First-principles data

## CuSrAs(11-20) surface [P-6m2, No. 187], 8.3 Å thick
vdW-DF2 results
remark: doubtful: it includes the strain energy of another functional's geometry
surface formation energy: 0.74 J/m²

## Al<sub>2</sub>Pt<sub>3</sub>(0001) surface [P6<sub>3</sub>/mmc, No. 194], 13.0 Å thick
DFT (r2SCAN) results
surface formation energy: 1.16 J/m²

## Au<sub>2</sub>MgCa(11-20) surface [R-3m, No. 166], 7.0 Å thick
mBEEF results
remark: doubtful: it includes the strain energy of another functional's geometry
surface formation energy: 0.83 J/m²

## Ni<sub>2</sub>PtTi<sub>2</sub>(100) surface [P4/mbm, No. 127], 10.1 Å thick
HISS results
remark: doubtful: it includes the strain energy of another functional's geometry
surface formation energy: 2.56 J/m²

## ordered CdS<sub>0.4</sub>Se<sub>0.2</sub>Te<sub>0.4</sub>(010) surface [Cm, No. 8], 8.7 Å thick
MACE-MPA-0 (machine-learned potential) results
surface formation energy: 0.20 J/m²

## Co<sub>2</sub>RhMo(11-20) surface [P3m1, No. 156], 6.6 Å thick
SOGGA results
remark: doubtful: it includes the strain energy of another functional's geometry
surface formation energy: 2.85 J/m²

## GaBa(11-20) surface [P6<sub>3</sub>/mmc, No. 194], 16.8 Å thick
PET-MAD-S 1.6 (machine-learned potential) results
surface formation energy: 0.60 J/m²

## Sr<sub>2</sub>P(001) surface [Fd-3m, No. 227], 9.3 Å thick
DFT (r2SCAN) results
surface formation energy: 0.44 J/m²

## CuPtBiS3 [P212121], (001) surface, 12.5 Å film
HISS results
remark: doubtful: it includes the strain energy of another functional's geometry
surface formation energy: 0.28 J/m²

## Ba2AuSe [Pmmn], (100) surface, 9.1 Å film
PET-OMat-S (machine-learned potential) results
surface formation energy: 0.43 J/m²

## Ca3Cu4Ga4 [I-43m], (100) surface, 11.2 Å film
hybrid DFT (HSE06) results
remark: doubtful: it includes the strain energy of another functional's geometry
surface formation energy: 1.23 J/m²

## Zr<sub>2</sub>MgN(11-20) surface [R3m, No. 160], 6.5 Å thick
r2SCAN+rVV10 results
surface formation energy: 1.85 J/m²